{"compound": "amorphous HfO2 on monolayer WSe2", "system": "added F atom (bonded to 1 Hf at 1.94 Å; 0.5 Å into the amorphous HfO2 from the interface) at an O vacancy with added F (charge +1; 0.5 Å into the amorphous HfO2 from the interface) in a stack", "method": "HSE06 ΔSCF on HSE06+D3(BJ) geometries", "remark": "atoms' shifts narrowly missed their lab check; one small model of the interface; includes a wider rearrangement of the stack; atoms move off their sites", "F 1s binding energy referenced to the valence band maximum of monolayer WSe₂, single-line calibrated [eV]": 683.30}
{"compound": "the reaction CH3CH(CH3)OH* → CH3C(CH3)OH* + H* on Mo(110) precovered with 2.7 CH2CHCH2 per nm²", "system": "1.12 nm² cell", "method": "harmonic transition-state theory on optB88-vdW//rev-vdW-DF2", "remark": "the same calculation in rev-vdW-DF2 missed its lab check on clean surfaces' barriers; may be too fast, as any rise to the separated fragments isn't counted", "200 °C forward rate constant, log10(k/s⁻¹)": 1.6, "300 °C forward rate constant, log10(k/s⁻¹)": 3.6, "400 °C forward rate constant, log10(k/s⁻¹)": 5.0, "log10 of the reactive sticking coefficient at 300 °C, neglecting site blocking by the layer": -6.6}
{"compound": "a-SiO₂ with 1.4 free OH/nm²", "system": "ligand transfer O* + CF4 → O-CF3* + F*, which hands F to a top Si atom (originally bonded to 4 O), 1.45 nm^2 surface supercell", "method": "r2SCAN+rVV10", "remark": "one patch of a glass that a learned potential made; the site is in a strained three-membered ring; the surface is metastable, as it has a lower form", "F-Si separation at the saddle point (bond formed in the reaction) [Å]": 1.76, "C-O separation at the saddle point (bond formed in the reaction) [Å]": 2.19, "C-F separation at the saddle point (bond broken in the reaction) [Å]": 2.06, "minimum possible magnitude of the TS imaginary frequency [cm^-1]": 305}
{"compound": "AlI₃* dissociation to AlI₂* and I* on the Al/Ir-terminated IrAl(110) surface at a preadsorbed PF₃ coverage of 2.9 nm⁻²", "system": "cell cross-section 1.02 nm^2", "method": "harmonic transition-state theory on optB88-vdW//rev-vdW-DF2", "remark": "the same calculation in rev-vdW-DF2 missed its lab check on clean surfaces' barriers; the saddle has no imaginary mode on a rigid slab; the layer rearranges into a higher form than its reference, and a lower one may exist; may be too fast, as any rise to the separated fragments isn't counted", "log10 of the reactive sticking coefficient at 300 °C, neglecting site blocking by the layer": 0.0}
{"compound": "gas-phase reaction Al(CH₃)₂(OH) + H₂O → Al(CH₃)(OH)₂ + CH₄", "method": "ωB97X-D3(BJ)", "change in entropy from reactants to products at 298 K and 1 bar [J/(mol K)]": -18.7, "ZPE correction to ΔH_rxn [kJ mol⁻¹]": 4.9}
{"compound": "germanium monovacancy near the interface of GeO₂ with the (001) face of germanium", "system": "8.4 Å into the Ge from interface 2, Ge coordination 4", "method": "TASK", "remark": "one site in one model; one charge is only metastable; not converged with the cell's size; the same calculation in HSE06 missed its lab check", "ε(+1/0) − E_VBM, Ge [eV]": -0.41, "ε(0/-1) − E_VBM, Ge [eV]": -0.03, "ε(-3/-4) − E_VBM, Ge [eV]": 0.91}
{"compound": "platinum dialuminide (PtAl₂)", "space_group": "#225", "system": "freestanding [100]-oriented nanowire, 1.15 nm in diameter,, Al₂₄Pt₁₂ per period, 36 atoms in total", "method": "PBEsol on rescaled r2SCAN geometries", "remark": "this method missed its lab check on elements' work functions; partly reconstructed from the ideal cut", "electron work function [eV]": 4.22}
{"compound": "surface reaction Si₂H₆* → SiH₃SiH₂* + H* on the (110) face of CsCl-type RuSi with mixed Ru–Si termination and 6.2 preadsorbed CO per nm²", "system": "cell cross-section 0.97 nm^2", "method": "rev-vdW-DF2", "remark": "the saddle has no imaginary mode on a rigid slab", "dTS(Si-H), breaking bond [Å]": 1.67, "net charge on the adsorbate at the saddle point (Bader partitioning) [e]": 0.13, "ΔE_ZPE‡ for the forward reaction [eV]": -0.03}
{"compound": "aqueous cleavage of the Sn-O bond of Sn(OH)3-OIn(OH)2(H2O) (a cluster model of an oxide of In, Ga, Zn or Sn, such as IGZO or ITO) by HF with H3O⁺", "system": "3 additional explicit water molecules, 1 M preassociated etchant, incoming ligand binds to the metal first", "method": "r2SCAN-D4/SMD//B3LYP-D4", "remark": "this method missed its lab check; the metal has fewer neighbors than in many solids, so may react far more easily than its film; the metal may hold too few waters; ωB97M-V's barriers on metals are below measured ones; forms with a further bridge, which can be much lower, were left out", "log10 of the Eyring rate constant per bond (s⁻¹) at 25 °C and 1 M preassociated etchant": 3.3}
{"compound": "reaction ScCp2Cl* → Sc(cyclo[CCHCHCHCH])CpCl* + H* on Al/Sc-terminated Al3Sc(111) precovered with 15.3 Al per nm²", "system": "cell cross-section 2.03 nm^2", "method": "harmonic transition-state theory on rev-vdW-DF2", "remark": "this method missed its lab check on clean surfaces' barriers; the surface itself rearranges; the layer rearranges into a higher form than its reference, and a lower one may exist; may be too fast, as any rise to the separated fragments isn't counted", "200 °C forward rate constant, log10(k/s⁻¹)": -0.7, "300 °C forward rate constant, log10(k/s⁻¹)": 1.6, "400 °C forward rate constant, log10(k/s⁻¹)": 3.3}
{"compound": "tetragonal Hf₀.₅Zr₀.₅O₂:Sc,W (P42/nmc, 12.5% Sc and 6.25% W relative to all cations)", "system": "fully relaxed, single Hf₁₃Zr₁₃Sc₄W₂O₆₄ SQS", "method": "r2SCAN+rVV10", "remark": "the tetragonal cell is distorted, and is tetragonal only on average", "mean atomic charge of Sc from Bader analysis [e]": 2.13, "mean atomic charge of Hf from Bader analysis [e]": 2.73, "mean atomic charge of Zr from Bader analysis [e]": 2.70, "mean atomic charge of W from Bader analysis [e]": 3.14, "mean atomic charge of O from Bader analysis [e]": -1.33}
{"compound": "reaction Ir(C2H4)2(acac)* + H* → Ir(C2H4)2* + Hacac* on Ir(100)", "system": "Hacac: acetylacetone (enol), acac: acetylacetonate", "method": "r2SCAN+rVV10//rev-vdW-DF2", "remark": "this method puts whole depositions too far uphill; a bond is so stretched that an adsorbate may be little more than its pieces", "reaction energy relative to isolated adsorbed species, without coadsorbate interactions [eV]": -1.06}
{"compound": "monoclinic HfO2", "space_group": "P21/c", "system": "C on O's site next to Lu on Hf's site, in its lowest form at each charge", "method": "r2SCAN meta-GGA", "remark": "not checked against measurements", "lowest eigenvalue of the elastic dipole tensor in charge state +3, with the Fermi level at the VBM (positive for lattice expansion) [eV]": 4.7, "elastic dipole P_mid (intermediate eigenvalue, positive for outward expansion of the crystal), charge +3, EF = VBM [eV]": 13.6, "P_max(q = +3, EF = E_VBM), largest eigenvalue of the elastic dipole tensor (positive = expansion) [eV]": 21.5}
{"compound": "otherwise H-covered 4H-SiC(0001)", "system": "reaction H(g) + SiH3* → SiH2* + H2(g) (abstraction by a radical) at a surface Si atom, a neighbouring Si bears H, 0.98 nm² cell", "method": "r2SCAN+rVV10", "remark": "not checked against measurements", "energy of adsorption before reaction, with negative values for bound states [eV]": 0.00, "reaction energy from separated reactants to separated products [eV]": -0.92, "reaction energy to the adsorbed product state, referenced to the separated reactants, before desorption [eV]": -0.95, "energy of desorption of the gaseous product [eV]": 0.03}
{"compound": "one Ir dopant at a first-layer Pd lattice site of the Pd(100) slab", "method": "RPBE on rescaled rev-vdW-DF2 geometries", "remark": "the same calculation in rev-vdW-DF2 missed its lab check on pure metals", "energy to replace one palladium atom with iridium using the elemental solids as reservoirs [eV]": 0.92, "E_seg (vs. equivalent site 3.9 Å deep, negative when this site is preferred) [eV]": 0.53}
{"compound": "fluorinated m-HfO₂(-111), F areal density 18.3 × 10¹⁴ cm⁻²", "system": "reaction Hf* + 4 F* + 4 Si(CH3)3(OCH3)(g) → Hf vacancy + Hf(OCH3)4(g) + 4 SiF(CH3)3(g) at a top Hf atom (originally bonded to 6 F; already out on the surface, 6.3 Å from its lattice site), rebuilt surface, 1.31 nm² simulation cell", "method": "ωB97M-V//r2SCAN+rVV10", "remark": "r2SCAN+rVV10 missed its lab check on which materials etch; the surface has many rebuilt forms, and lower ones may exist; the surface is metastable, as it has a lower form", "ΔE_overall per atom removed [eV]": 2.30}
{"compound": "Rh₂Si", "space_group": "#62", "system": "cleavage fracture on (100) planes, Co₂Si-type, b < a < c, cleaved between atomic layers 0.72 Å apart, both faces Rh-terminated", "method": "RPBE on rescaled r2SCAN geometries", "remark": "not checked against measurements", "Griffith work of fracture after relaxation in a 1×1 in-plane cell (both fracture surfaces together) [J/m2]": 3.73, "unrelaxed work of separation (both surfaces combined) [J/m2]": 4.13, "ideal cleavage strength (rigid separation, estimated at the opening where the r2SCAN stress peaks) [GPa]": 26.4}
{"compound": "amorphous In-Ga oxide (In:Ga = 3:1)", "system": "In atom (bonded to 6 O; 3.91 Å from the defect) at an O vacancy (charge 0; the missing O was bonded to 3 In and 1 Ga; nearest metals In at 1.5 Å, In at 2.4 Å, Ga at 2.5 Å, In at 2.6 Å and In at 2.8 Å)", "method": "r2SCAN meta-GGA", "remark": "such values missed their lab check, which had only other elements; a learned potential made the glass; it may ionize in a larger cell; includes a lasting rearrangement of the glass; the sign means little, as η is near 1", "C_Q(¹¹⁵In) [MHz]": -164, "electric-field-gradient (EFG) asymmetry η": 0.99}
{"compound": "clean GaAs(110)", "system": "reaction N (adatom) + As (top layer) → N (top layer) + As (adatom) (incorporation of an adatom), 1.35 nm² cell", "method": "r2SCAN+rVV10", "remark": "not checked against measurements; includes a rearrangement of the surface", "ΔE_inc (negative if favourable) [eV]": -0.77}
{"compound": "wurtzite GaN", "space_group": "P63mc", "system": "Fe on Ga's site next to Li on Ga's site, charge -1, spin 3, about Cs symmetry, nucleus: Fe with 4 N at 1.88 to 2.00 Å, part of the defect and with the most spin", "method": "DD-PBE0 on HSE06 geometries", "remark": "transition-metal guests' couplings missed their lab check; a state with opposed spins is lower; not HSE06's ground state; the orbital term is left out, and may be large", "A_iso(⁵⁷Fe) [MHz]": -11.4, "⁵⁷Fe dipolar hyperfine parameter A_dip (A∥ = A_iso + 2A_dip) [MHz]": -0.16}
{"compound": "atomic Si adsorbed on Rh(211) precovered with 3.7 Si per nm²", "system": "1.07 nm² cell", "method": "RPBE//rev-vdW-DF2", "remark": "the same calculation in rev-vdW-DF2 missed its lab check on clean surfaces", "formation energy relative to SiH₄(g) and H₂(g) [eV]": -1.51, "weakening of adsorption relative to the clean surface (positive if weaker) [eV]": 0.55}
{"compound": "individual Bi atom on an uncovered InP(110) substrate", "method": "HSE06//r2SCAN+rVV10", "remark": "the same calculation in r2SCAN+rVV10 missed its lab check on barriers", "activation energy for adatom hopping along the easiest direction [eV]": 0.349, "hopping diffusion barrier E_hop along the next-easiest direction after the easiest [eV]": 0.998}
{"compound": "alpha-bismuth(III) telluride", "system": "interstitial nickel (Niᵢ)", "method": "r2SCAN+rVV10", "Bader charge of the Ni atom in charge state +2 [e]": 0.30, "Bader charge of the Ni atom in charge state +1 [e]": 0.17, "Bader charge of the Ni atom in charge state 0 [e]": 0.00}
{"compound": "bare α-Al2O3(0001)", "system": "C atom (bonded to 3 H and C; C-C 1.52 Å; one of 8 alike) of intact adsorbed Ta(NtBu)(NEt2)3, coverage 0.73 per nm²", "method": "PBEsol ΔSCF on r2SCAN+rVV10 geometries", "remark": "its lab check passed, but had no case like this; partly dissociated, with a bond stretched by over 18%", "binding energy Eb of the carbon 1s level with respect to the vacuum level of the surface without adsorbates (calibrated to one measured line) [eV]": 289.80}
{"compound": "a-GaZnO (Ga:Zn = 2:1)", "system": "Zn atom (bonded to 4 O; 2.46 Å from the defect) at interstitial H (charge +1; as a hydroxyl; nearest metals Ga at 2.4 Å, Zn at 2.5 Å, Ga at 2.5 Å, Ga at 2.6 Å and Zn at 3.3 Å)", "method": "LAK on r2SCAN geometries", "remark": "such values missed their lab check; a learned potential made the glass", "C_Q(⁶⁷Zn) [MHz]": 8.7}
{"compound": "bixbyite indium sesquioxide", "space_group": "#206", "system": "magnesium–nitrogen complex (Mg_In–N_O), charge +2, C1 symmetry, local vibrational mode: the highest of 2, mainly a stretch of O-N", "method": "r2SCAN meta-GGA", "remark": "its lab check passed, but had no case like this", "harmonic vibrational wavenumber [cm^-1]": 1401, "harmonic LVM frequency (defect nitrogen as ¹⁵N instead of ¹⁴N) [cm^-1]": 1376, "harmonic vibrational frequency with ¹⁸O substituted for ¹⁶O at an O site 1.26 Å from the defect N atom [cm^-1]": 1365}
{"compound": "diamond cubic elemental silicon", "space_group": "#227", "system": "gold–lithium complex (Au_Si–Liᵢ), charge 0, spin 1, about C3v symmetry, nucleus: Au with 4 Si at 2.36 to 2.45 Å and 1 Li at 2.48 Å, part of the defect and with the most spin", "method": "DD-PBE0 on HSE06 geometries", "remark": "the ground state is unsure", "spin density integrated over the atom's Voronoi cell [electrons]": 0.326}
{"compound": "excess bromine atom in a-Ru₅₀Ta₅₀", "system": "in one cell, at the highest saddle of the easiest endless path, with nearby atoms Ru 2.33, Ta 2.39, Ta 2.50, Ru 2.61, Ru 2.71, Ta 2.74, Ta 2.77, Ta 2.85 Å away", "method": "r2SCAN meta-GGA", "remark": "a learned potential made the glass", "Bader atomic charge q(Br) [e]": -0.83, "estimated bromine partial volume v_Br [Å3]": 19.2, "max. displacement u_max of the host atoms (reached by Ru) [Å]": 0.69}
{"compound": "HfS2 (P-3m1) with N on 2.08% of the S sites (6.2×10²⁰ cm⁻³)", "system": "bulk layered crystal, periodic array of neutral dopants, at the undoped r2SCAN+rVV10 lattice, no spin-orbit coupling", "method": "TASK on r2SCAN+rVV10 geometries", "remark": "not checked against measurements", "calculated forbidden energy gap of the dopant-free host [eV]": 1.939}
{"compound": "Mo at the coincidence interface of Cu(111) with Ta-terminated WC-type TaN(0001)", "system": "one solute atom per 0.66 nm², matched at 4:3 surface cells, rotated by 30°, TaN strained by -0.6% and -0.6%", "method": "RPBE", "remark": "the same calculation in r2SCAN missed its lab check; an idealized interface, with no sites tried inside the TaN; the conductor would break within itself first", "Rice-Wang change in cleavage work per impurity atom (negative when embrittling), impurity left on the TaN side of the cleaved interface [eV]": 0.15}
{"compound": "zinc-blende BP", "space_group": "F-43m", "system": "Y on B's site, neutral, Y relaxed off the site", "method": "HSE06 (partly with r2SCAN force constants) + T-matrix", "remark": "not checked against measurements; from a small supercell, whose images affect the defect strongly", "f_res,min from the phonon scattering phase shifts, sharp or broad resonance [THz]": 2.5}
{"compound": "bare ZrN(100) following oxygen adsorption, 19.1 × 10¹⁴ cm⁻² O added", "system": "0.84 nm^2 surface supercell", "method": "r2SCAN+rVV10", "remark": "a rebuilt layer, which a real surface needn't reach; from a provisional projection; the slab may be too thin", "arithmetic mean of the O-Zr ICOHP over added O atoms bonded to 3 Zr [eV]": -4.56, "mean oxygen–zirconium bond order (ICOBI) for added oxygen bound to 3 Zr": 0.60}